Computed values

Formula & Symmetry & Case & Functional & Remark & net spin moment [μ_B/atom] \\
\hline
Fe4PdPtB4 & P4/m & spins ferromagnetic & WC & - & 0.7 \\
Li5MnPt6 & Immm & spins alternating (110) planes & DFT (PBEsol) & - & 0.0 \\
Fe2Pt3Ni2 & Cm & - & vdW-DF-C09 & - & 1.1 \\
rutile VO2 & P42/mnm & +1.12% shear strain between [110] and [001] & PBEsol+SOC & - & 0.3 \\
Fe7Cr6 & R-3m & +2% biaxial strain in the (0001) plane, other dimensions held & DFT (r2SCAN) & - & 1.7 \\
C15 PuNi2 & Fd-3m & - & AM05 & doubtful: the run may have ended in a false, metastable or unconverged electronic or spin state & 0.0 \\
ordered Hf0.5Zr0.5IrCoIn & P-4m2 & -0.8% biaxial strain in the (001) plane & v2-sregTM & - & 0.3 \\
TlRuCrO6 & P312 & - & DFT (r2SCAN) & - & 0.5 \\
ordered Ta0.75Nb0.25Co2Ga & Pm-3m & spins alternating (001) planes & DFT (r2SCAN) & - & 0.0 \\
PdNi2 & C2/m & - & OFR2 & - & 0.6 \\
Co2P2O7 & P21/c & - & DFT (r2SCAN) & - & 0.5 \\
Ti4CoCu8Al3 & P4/mmm & at 8 GPa & r²SCAN+rVV10 & - & 0.3 \\